compound, space group, functional, effective mass of electrons [m₀]
YCuMgSe3, "Cmcm, no. 63", r2SCAN meta-GGA, 0.82
RbNaCdTe2, "I-4m2, no. 119", r2SCAN+rVV10, 0.20
barium bismuth oxyborate, "P21/m, no. 11", r2SCAN meta-GGA, 0.71
CdAl2I8, "C2/m, no. 12", r2SCAN+rVV10, 0.91
PrSBr, P21/c, r2SCAN+rVV10, 1.00
BaAg2F8, "I422, no. 97", r2SCAN meta-GGA, 9.10
PbCrIO6, P312, r2SCAN meta-GGA, 1.40
RbAcSe2, "R-3m, no. 166", r2SCAN+rVV10, 0.56
Hg3VSe2F6, C2/m, r2SCAN+U+rVV10, 9.40
NiV3S6, P-1, HSE06 hybrid DFT, 1.00
rhombohedral double perovskite Sr2CrOsO6, -, r2SCAN+U, 2.20
RbCaSbCl6, "P312, no. 149", r2SCAN+rVV10, 1.30
GaVMo3S8, R3m, r2SCAN meta-GGA, 4.90
C7H12N2O2, "P-1, no. 2", r2SCAN+rVV10, 4.70
Ba3LaInO6, "R-3c, no. 167", r2SCAN meta-GGA, 0.77
KSr2IrH8, "P-3m1, no. 164", r2SCAN meta-GGA, 1.30
NASICON lithium titanium phosphate, -, r2SCAN meta-GGA, 14.00
Sr2NbN3, "C2/c, no. 15", r2SCAN meta-GGA, 2.10
TlBiVBr6, P-31c, r2SCAN+U+rVV10, 2.10
KAgPuS3, "Cmcm, no. 63", r2SCAN+rVV10, 7.10
Nd2MoTe4O14, "P-1, no. 2", r2SCAN meta-GGA, 2.20
(NH4)2InF5, "C2/c, no. 15", r2SCAN+rVV10, 0.60
Na5TcO4F2, Amm2, r2SCAN meta-GGA, 4.80
Ba2TeSe2, "I4/mmm, no. 139", r2SCAN+rVV10, 0.43